Calculated properties

Calculations on Si/Ti-terminated Ti5Si3(0001) with one Si atom 5.1 Å below the surface replaced by P with BEEF-vdW on rescaled rev-vdW-DF2 geometries (remark: the same calculation in rev-vdW-DF2 missed its lab check on pure metals) yield a substitution energy of P for Si (P referenced to gas-phase PH3 minus 3/2 H2, Si to solid Si) of -1.12 eV.

With r²SCAN, we obtain for interstitial H in amorphous InGaZnO4 (cooled at 270 K/ps) (charge -1, with H bonded to In at 1.75 Å, Zn at 1.99 Å, and 2.52 Å from the nearest O) (remark: a learned potential made the glass; this method's wavenumbers just missed their lab check) a maximum harmonic vibrational wavenumber of H of 1653 cm⁻¹ and a QB(H) of -0.38 e.

Calculations on the gas-phase reaction Ti(NH2)(NMe2)3 → Ti(NH2)(NMe2)2 + NMe2 with a collision-limit estimate on CCSD(T)//PBE0-D3(BJ) (remark: not checked against measurements) yield an upper limit of log10 k∞ (k∞ in s⁻¹) at 200 °C of -18.1, an upper limit of log10 k∞ (k∞ in s⁻¹) at 300 °C of -11.5 and an upper limit of log10 k∞ (k∞ in s⁻¹) at 400 °C of -6.8.

Calculations on the gas-phase DEA reaction InO2 + e⁻ → InO + O⁻ with B2GP-PLYP-D3(BJ)//ωB97X-D3(BJ) (remark: not checked against measurements) yield a thermochemical threshold at 0 K of 0.99 eV.

Calculations on HfI4 adsorbed on clean Mo(110) surface (A = 1.12 nm² per cell) with r²SCAN+rVV10 yield a molecular adsorption energy, E(surface + molecule) − E(surface) − E(molecule) of -5.70 eV.

Calculations on a Ga atom (bonded to 4 O; 3.24 Å from the defect) at an O vacancy holding two H (charge 0; as two H on metals; the missing O was bonded to 3 Ga; nearest metals Ga at 1.8 Å, Ga at 1.8 Å, Ga at 2.5 Å, Ga at 3.1 Å and Ga at 3.5 Å) in a-Ga2O3 with LAK on r²SCAN geometries (remark: such values missed their lab check; a learned potential made the glass) yield a ⁷¹Ga C_Q of 24.6 MHz.

With HSE, we obtain for an Ir_Zr center in zircon-type O4SiZr (remark: spin-orbit coupling matters here, and is left out; less sure for a partly filled d or f shell; the host's gap may be too narrow) a (+2/+1) thermodynamic transition level above the valence band edge of 0.43 eV, a (+2/+1) thermodynamic transition level below the conduction band edge of 6.02 eV, a (+1/0) thermodynamic transition level above the valence band edge of 1.77 eV, a (+1/0) thermodynamic transition level below the conduction band edge of 4.68 eV, a (0/-1) thermodynamic transition level above the valence band edge of 2.54 eV and a (0/-1) thermodynamic transition level below the conduction band edge of 3.90 eV.

With HSE06 on r²SCAN geometries, we obtain for an In atom (with a share of the trapped electrons; neighbours O at 2.16, 2.16 and 2.28 Å; nearest metal Zn at 2.73 Å; 3.01 Å from the defect) at interstitial H (charge -1; as a hydroxyl; nearest metals In at 2.6 Å, Zn at 2.7 Å, In at 2.8 Å, Zn at 2.8 Å and Zn at 2.9 Å) in amorphous oxide of In and Zn in the atomic ratio 1:2 (remark: such values missed their lab check, which had only other elements; a learned potential made the glass; metals trap two of the electrons, and in HSE06 such forms are almost never as stable as charge +1; includes a lasting rearrangement of the glass; the sign means little, as η is near 1) a nuclear quadrupole interaction constant C_Q(¹¹⁵In) of 316 MHz and an asymmetry parameter η of the electric field gradient tensor of 0.90.

With DD-PBE0 on HSE06 geometries, we obtain for a Si_Hf-O_i pair in monoclinic HfO2 (space group P21/c, no. 14) (charge -1, spin 1/2, about C1 symmetry, nucleus: Hf with 7 O at 2.06 to 2.20 Å, 2.14 Å from the atom with the most spin) (remark: this charge is never the stable one) a site spin magnetisation (Voronoi-cell integration) of -0.001 electrons.

Calculations on thermal ALD of Ni2Si on Ni-terminated δ-Ni2Si(100) (axes b < a < c) from Ni(Me-amd)2, then Si2H6 (doses: 10 Pa for 2 s then 100 Pa for 10 s, with 5 s purges, Me-amd: N,N'-dimethylacetamidinate) with a mean-field microkinetic model on RPBE//rev-vdW-DF2 (worse than guessing on published processes) (remark: this model missed its lab check; growth from the precursor alone may be false; the precursor already loosens a ligand as it lands; the model has no sink for the precursor's carbon, so any that stays limits growth; saturation is unsure, as dense layers rebuild the surface; unlimited, CVD-like growth from an endless supply of gas, off the film's composition) yield a net per-cycle Ni growth at 400 °C of 130000 atoms/nm² and a net per-cycle Si growth at 400 °C of 270000 atoms/nm².

Calculations on a substrate-free Hf0.5Zr0.5O2 film 16 cation layers thick, cut parallel to the (011) plane of the monoclinic P21/c crystal (plane-by-plane Hf/Zr ordering, uncovered surfaces) with r²SCAN+rVV10 (remark: not checked against measurements) yield a mean nearest-neighbor cation–anion distance in cation layer 13 from the face with higher E_vac of 2.136 Å, a mean nearest-neighbor cation–anion distance in cation layer 14 from the face with higher E_vac of 2.131 Å, a mean nearest-neighbor cation–anion distance in cation layer 15 from the face with higher E_vac of 2.131 Å and a mean nearest-neighbor cation–anion distance in cation layer 16 from the face with higher E_vac of 2.070 Å.

Calculations on the reaction Ru(CO)2* → Ru(CO)2(g) at the added Ru atom (originally bonded to 3 Ru) on (0001) surface of ruthenium with one adatom (surface area of 1.57 nm² per cell) with RPBE//r²SCAN+rVV10 (remark: not checked against measurements; a state may be metastable; its electronic state is in doubt) yield an energy cost of releasing the etch product from the surface into the gas phase of 3.17 eV.

With HSE06 ΔSCF on r²SCAN+rVV10 geometries, we obtain for a C atom (in CH3; bonded to 3 H, and to Si of the surface) of reacted HfCp2Me2 (split into C11H13Hf (on O) and CH3 (on Si)) on dried amorphous SiO2, with strained, exposed Si and 1.4 free OH per nm² (coverage 0.69 per nm²) (remark: not checked against measurements; one small patch, and a learned potential made the glass; the surface is metastable, as it has a lower form; other products may be lower) a core-level C 1s binding-energy shift (relative to C bonded to 3 H and Hf in gaseous HfCp2Me2) of 1.60 eV.

Calculations on the gas-phase ligand exchange WCl6 + BH3 → WHCl5 + BH2Cl with PW6B95-D3(BJ)//ωB97X-D3(BJ) (ωB97X-V for some structures) (remark: not checked against measurements; one step's saddle wasn't found in DFT) yield a 298 K enthalpy of the transition structure for elementary step 1 of 2 on the singlet PES relative to infinitely separated reactants of 12.6 kJ mol⁻¹.

Calculations on the first transition state in the aqueous cleavage of the Si-N bond of Si(NH2)2(OH)-NHSiH3 (a cluster model of silicon nitride) by NH2OH (by its O) (3 further explicit waters, etchant at 1 mol/L, associative path; at this point: Si-O forms) with ωB97M-V/SMD//B3LYP-D4 yield a Si-N WBO (bond to leaving group) of 0.73, an IAO partial charge of the central Si of 1.74 e, a q_IAO(leaving N) of -1.20 e and a Wiberg bond order of the Si–O bond being formed of 0.17.

With ωB97M-V/C-PCM//B3LYP-D4, we obtain for the process H2O + GeHF2(SiH3) → H2 + GeF2(OH)(SiH3) in the aqueous phase (1 molar in pure water, molecules treated as undissociated, explicit solvent omitted) (remark: checked against only a few measurements) a ΔrG(25 °C) of -31.6 kJ mol⁻¹.

With r²SCAN+rVV10, we obtain for R3c LiTaO3 with a 180° domain wall on (10-10) (X-wall, -1% biaxial strain in the basal plane) a mean Li bond length in the bulk-like region of a domain of 2.122 Å, a mean Ta bond length in the bulk-like region of a domain of 1.987 Å, an average lithium bond length at the domain wall of 2.141 Å, an average tantalum bond length at the domain wall of 1.981 Å, an average Li bond length at the saddle point of domain-wall motion of 2.126 Å and an average Ta bond length at the saddle point of domain-wall motion of 1.980 Å.

Calculations on a pair of neutral Ar and Pt atoms in vacuum (lowest-energy state found, zero impact parameter, as a function of c.m. collision energy) with scalar-relativistic Hartree-Fock (remark: not checked against measurements) yield a classical turning point at 300 eV of 0.849 Å, a classical turning point at 1000 eV of 0.615 Å and a classical turning point at 3000 eV of 0.4328 Å.

With r²SCAN+rVV10//rev-vdW-DF2, we obtain for the reaction Mo(CO)6* → Mo(CO)5* + CO* on Si-terminated tetragonal MoSi2(112) (remark: the same calculation in rev-vdW-DF2 missed its lab check) a reaction barrier measured from the adsorbed reactant of 0.76 eV and an Ea,app (from the gas-phase reactant) of 0.14 eV.

With r²SCAN, we obtain for IrAl (CsCl prototype), Σ3 (112)[1-10] symmetric tilt grain boundary, S on Al site (Al substitutional site, 1.1 Å off the boundary plane, 1 solute/0.88 nm²) (remark: not checked against measurements) a solute binding energy relative to a substitutional site in bulk IrAl, negative if bound of -1.79 eV.

With B2GP-PLYP-D3(BJ)//ωB97X-D3(BJ), we obtain for gaseous Ga(OiPr)2 (name: diisopropoxogallium) (remark: not checked against measurements) a vertical IP of 7.66 eV, an IE_ad of 6.79 eV, an electron affinity at the fixed neutral geometry of 1.39 eV, an EA (adiabatic) of 2.25 eV and a vertical detachment energy (VDE) of the anion of 2.74 eV.

Calculations on an interstitial O2 molecule in amorphous In-Ga-Zn oxide (In:Ga:Zn = 5:1:6) (at a site beside a void where it rests at charge 0 as a triplet O2 molecule, with O bonded to no metal, and O bonded to In at 2.60 Å) with r²SCAN (remark: a learned potential made the glass; not checked against measurements, and a related check on crystals missed; one site in one model; in a larger cell the conduction band may take its electrons) yield an effective correlation energy U_eff of 0.38 eV.

Calculations on an O atom (bonded to 2 Ga and 1 Zn at 1.80 to 2.03 Å) in amorphous In-Ga-Zn oxide (In:Ga:Zn = 1:3:2) (defect-free, quenched sample 4) with HSE06 on r²SCAN geometries (remark: such values missed their lab check; a learned potential made the glass) yield an electric quadrupole coupling constant C_Q of the O-17 nucleus of 6.27 MHz.

With harmonic transition-state theory on r²SCAN+rVV10//rev-vdW-DF2, we obtain for Co(CH2CHCH2)_ads + H_ads -> Co_ads + CH3CHCH2_ads on CoSi2(111) (Si-terminated) (remark: the same calculation in rev-vdW-DF2 missed its lab check on barriers; the saddle is only one stage's, and another may be higher; DFT didn't follow the whole path) a log10 k_fwd (s⁻¹ per site, unit coverages) at 200 °C of -3.0, a log10 k_fwd (s⁻¹ per site, unit coverages) at 300 °C of -0.4, a log10 k_fwd (s⁻¹ per site, unit coverages) at 400 °C of 1.5 and a log10 of the reverse rate coefficient in s⁻¹ per surface site at 300 °C, for unit coverages of the reacting species of 4.3.

Calculations on V_O + F near the interface of a-Al2O3 on a-InGaZn4O7 (1.0 Å deep in a-InGaZn4O7, measured from interface 1) with HISS (remark: one site in one model; a lower structure may be missing; not checked against measurements) yield a fluorine binding energy (positive when bound, relative to the free atom) for EF at the top of the valence band of amorphous InGaZn4O7 of 2.68 eV and a detachment energy of fluorine as a free atom when the Fermi level lies at midgap of amorphous InGaZn4O7 of 4.38 eV.

With r²SCAN+rVV10, we obtain for (Mg_Al, O_N) defect pair at the 180° domain wall parallel to (10-10) in hexagonal wurtzite AlN (zigzag IDB*, q = 0, defect sites (0.333, 0.667, 0) and (-0.333, 0.333, 0) in the nonpolar parent cell, 1 defect per 93 Å²) a minimum bond length at Mg in the minimum-energy configuration at the domain wall of 1.97 Å, a Bader charge on Mg at the lowest-energy domain-wall site of 1.70 e, a minimum bond length at O in the minimum-energy configuration at the domain wall of 1.86 Å, a Bader charge on O at the lowest-energy domain-wall site of -1.78 e, a shortest bond length of Mg in the energetically favored domain of 1.99 Å and a Bader charge on Mg in the energetically favoured domain of 1.70 e.

With r²SCAN, we obtain for an O_i center in zinc-blende GeSi (an ordered alloy, charge 0, Cs symmetry, local vibrational mode: the highest of 2, mainly a stretch of Si-O) a harmonic wavenumber ν̃ of 1029 cm⁻¹, a harmonic vibrational frequency (64-site supercell, single k-point) of 1028 cm⁻¹, an ω_harm (¹⁶O→¹⁸O at defect O) of 984 cm⁻¹ and a harmonic frequency with one ²⁸Si atom 1.61 Å from the defect's O replaced by ³⁰Si of 1022 cm⁻¹.

With LDA on PBEsol geometries, we obtain for a random distribution of silicon vacancies in PtSi (space group Pnma, no. 62) (concentration 24% on the silicon sublattice, 12.0 per 100 sites overall) (remark: the perfect host distorts too; a cell changed shape, which a film might not allow) a Fermi-level DOS per atom of 0.32 states/(eV atom).

With RPBE//r²SCAN+rVV10, we obtain for the reaction Mg* + F* + Si(CH3)3(OCH3)(g) → Mg(OCH3)* + SiF(CH3)3(g) at a top Mg atom (originally bonded to 5 F) on MgF2(110) (surface area of 1.58 nm² per cell) (remark: not checked against measurements) a ΔE_uptake of the ligand of 0.32 eV.

With CCSD(T)//ωB97X-D3(BJ), we obtain for the gas-phase dissociative electron attachment e⁻ + 1,3-C4H6 → C2H3⁻ + C2H3 (parent molecule: 1,3-butadiene) (remark: not checked against measurements) a thermochemical threshold at 0 K of 4.24 eV.

With r²SCAN, we obtain for a Ga atom (neighbours O at 1.80, 1.85 and 1.90 Å; H at 1.58 Å; nearest metal Ga at 3.08 Å; 1.58 Å from the defect) at an O vacancy holding one H (charge +1; as H on metal; the missing O was bonded to 3 Ga; nearest metals Ga at 1.8 Å, Ga at 2.0 Å, Ga at 2.0 Å, Zn at 3.2 Å and Ga at 3.4 Å) in amorphous oxide of Ga and Zn in the atomic ratio 5:1 (remark: such values missed their lab check; a learned potential made the glass; includes a lasting rearrangement of the glass) a ⁷¹Ga C_Q of -22.0 MHz and an asymmetry parameter η of the electric field gradient tensor of 0.46.

With ωB97M-V/C-PCM//B3LYP-D4, we obtain for Ge-Ge scission by OH⁻(aq) (Ge model cluster: Ge(OH)3-GeH3) (associative pathway, 3 additional explicit waters, etchant concentration 1 mol/L) (remark: this method missed its lab check) a ΔG of the reactant complex vs. separated reactants (25 °C) of 2.3 kJ mol⁻¹, a Gibbs free energy of the first transition state (Ge-O bond formation) relative to the separated reactants at 25 °C of 18.8 kJ mol⁻¹, a Gibbs free energy of the first intermediate (adduct) relative to the separated reactants at 25 °C of 1.7 kJ mol⁻¹, a Gibbs free energy ΔG at 25 °C of the second transition state, in which the Ge–Ge bond breaks, referenced to infinitely separated reactants of 39.7 kJ mol⁻¹, a ΔG(IM2) relative to isolated reactants (bond cleaved, new group on central atom, T = 25 °C) of 37.9 kJ mol⁻¹ and a ΔG(TS3, H transfer) vs. separated reactants at 25 °C of 59.7 kJ mol⁻¹.